First-principles data

Within DFT-PBEsol, the (100) surface of AlTiTaO6 (P4_2nm) (9.2 Å film) is found to have an electron affinity χ of 5.43 eV.
Within HSE12, the (001) surface of FeSeS (P2_13) (13.8 Å film) is found to have an electron affinity χ of 3.41 eV.
An atomically thin sheet of NiTa2F12 (P-1) (2 layers) was studied in rVV10, where its electron affinity χ equals 6.26 eV.
A (110) thin film of InMnI3 (about 8 Å thick (on the ordered crystal's own axes)) was studied in DFT-PBEsol (remark: not the ground state), where its electron affinity χ equals 4.48 eV.
Within DFT-r2SCAN, the (010) surface of perovskite BiInO3 (Pna2_1) (11.3 Å film) is found to have an electron affinity χ of 2.87 eV.
A sheet of W2MoS4Te2 (Cm) (1 layer) was studied in rev-vdW-DF2 (remark: doubtful), where its electron affinity χ equals 3.47 eV.
The (100) surface of HgS (Pmmn) (8.4 Å film) was studied in EV93, where its electron affinity χ equals 4.32 eV.
Within vdW-DF3-opt2, the (010) surface of Sr5CaO6 (C2/m) (10.8 Å film) is found to have an electron affinity χ of 1.88 eV.
The (100) surface of Al3As2Sb (Pmn2_1) (12.4 Å film) was studied in TASK, where its electron affinity χ equals 3.79 eV.
The (001) surface of CdHgTe2 (Pnma) (6.0 Å film) was studied in DFT-HSE06, where its electron affinity χ equals 3.78 eV.
Within mBEEF, the (110) surface of Li3NbO4 (Pmn2_1) (8.5 Å film) is found to have an electron affinity χ of 1.14 eV.
The (010) surface of Ba2AlSiP (P2_1/m) (17.3 Å film) was studied in HSE12, where its electron affinity χ equals 2.48 eV.
The (001) surface of PbBiO2F (P2_1/m) (14.4 Å film) was studied in DFT-HSE06, where its electron affinity χ equals 1.84 eV.
Within DFT-PBEsol, the (010) surface of Ga2AlP3 (Cc) (11.6 Å film) is found to have an electron affinity χ of 4.37 eV.
The (100) surface of CaBi2F8 (I4/mmm) (8.4 Å film) was studied in DFT-PBEsol, where its electron affinity χ equals 3.99 eV.
The (100) surface of BaCaTe4 (P4/nbm) (13.8 Å film) was studied in DFT-r2SCAN, where its electron affinity χ equals 3.60 eV.